Calculated properties

1. LiInSe2 (Pna21), -2% biaxial strain in the (010) plane: PBEsol+D3 hole mass (harmonic mean over directions) 0.466 m_e
2. InGa3Al2N6 (#115): r2SCAN meta-GGA (remark: doubtful) hole mass (harmonic mean over directions) 0.546 m_e
3. B2NP (#187): r2SCAN+D4 hole mass (harmonic mean over directions) 0.115 m_e
4. ordered GeS0.5Se0.5 (#31), -1% biaxial strain parallel to (010): rev-vdW-DF2 hole mass (harmonic mean over directions) 0.266 m_e